crystal; space group; system; functional; integrated spin density summed over all O sites [electrons]; integrated spin density summed over all Os sites [electrons]; integrated spin density summed over all Ti sites [electrons]
rutile titania; P4_2/mnm; Os(Ti) center, -1 charge state, S = 1/2, approximate C2h symmetry; r2SCAN on HSE06 geometries; 0.24; 0.74; 0.01